First-principles data

Formula	Symmetry	System	Theory	Result
Cs2MnVS4	Fddd	-	r²SCAN+rVV10	sulfur electric field gradient (Vzz) 0.69 ×10²¹ V/m²; quadrupole asymmetry parameter for sulfur 0.29; abs(CQ) for S 1.15 MHz; highest S NQR frequency 0.585 MHz
tetragonal CuGe4Te5	I4/mmm	-	r²SCAN+rVV10	formation energy 0.01 eV per atom
aubertite (CuAl(SO4)2Cl·14H2O)	-	-	r²SCAN+rVV10	K/G 3.21; longitudinal sound velocity vL 4.99 km s⁻¹; transverse speed of sound 2.34 km s⁻¹; Debye velocity 2.64 km s⁻¹; Debye temperature TD 377 K; κph,min 1.2 W m⁻¹ K⁻¹
TaPtTe5	Cmcm	-	r²SCAN+rVV10	interband contribution to ε2 at 0.5 eV 29; interband contribution to ε2 at 0.75 eV 24; interband contribution to ε2 at 1 eV 21; interband contribution to ε2 at 1.25 eV 22; interband contribution to ε2 at 1.5 eV 15; interband contribution to ε2 at 2 eV 12
hexagonal Ba2FeNbO6	P6_3/mmc	-	r²SCAN+U	volume 13.8 Å^3/atom
ScMgB4	P6/mmm	-	r2SCAN meta-GGA	CIE 1976 lightness 66; a* coordinate in CIELAB color space -2; color parameter b* 6; chroma (C*ab) 7
orthorhombic Na2LaSbS4	Imma	-	r2SCAN meta-GGA	conduction-band density-of-states effective mass 0.83 mₑ; effective DOS Nc (T = 300 K) 1.9e+19 cm⁻³; CB1–CB2 separation 0.65 eV; effective hole mass 0.93 mₑ; mdh* 1.6 mₑ; Nv at 300 K 4.9e+19 cm⁻³
CoRh4Ir4	I4/mmm	193Ir Mössbauer spectrum	r2SCAN meta-GGA	δ(Ir) relative to metallic Ir 0.60 mm/s